{"compound": "YAlO3", "space_group": "R32", "method": "r2SCAN meta-GGA", "CBM effective mass [m_0]": 0.56}
{"compound": "Ba₂Bi₂O₅", "space_group": "P2₁/c", "system": "+1.2% biaxial strain in the (001) plane", "method": "DFT (PBE)", "CBM effective mass [m_0]": 0.65}
{"compound": "perovskite GeMgO₃", "space_group": "Pnma", "system": "-0.5% biaxial strain in the (001) plane", "method": "DFT (PBEsol)", "CBM effective mass [m_0]": 0.38}
{"compound": "Hg₂S₇SeZn₆", "space_group": "P3m1", "system": "+2% biaxial strain in the (11-20) plane, other dimensions held", "method": "DFT (PBE)", "CBM effective mass [m_0]": 0.10}
{"compound": "HI₃K₄", "space_group": "P4/mmm", "method": "PBE+D3", "CBM effective mass [m_0]": 0.99}
{"compound": "fluorite F₂Mg", "method": "DFT (PBE)", "CBM effective mass [m_0]": 0.49}
{"compound": "Al₃InO₈Zn₂", "space_group": "R3̄m", "system": "at 12 GPa", "method": "DFT (PBEsol)", "CBM effective mass [m_0]": 0.32}
{"compound": "ordered Cd₀.₂₅Zn₀.₇₅O", "space_group": "Cm", "system": "at 12 GPa", "method": "r2SCAN meta-GGA", "CBM effective mass [m_0]": 0.15}
{"compound": "θ-Al2O3", "space_group": "C2/m", "system": "+4.5% shear strain between [010] and [100]", "method": "DFT (PBEsol)", "CBM effective mass [m_0]": 0.38}
{"compound": "BiCs₂F₆Tl", "space_group": "Fm3̄m", "method": "AM05", "CBM effective mass [m_0]": 0.48}
{"compound": "1T-HfSe₂", "system": "+0.5% biaxial strain in the (0001) plane", "method": "PBE+D3(BJ)", "remark": "doubtful: the gap is so narrow that the bands may be inverted", "CBM effective mass [m_0]": 0.42}
{"compound": "Bi₃SeTe₂", "space_group": "P3m1", "system": "-1.6% biaxial strain in the (0001) plane", "method": "PBE+D3(BJ)", "remark": "doubtful: the gap is so narrow that the bands may be inverted", "CBM effective mass [m_0]": 0.11}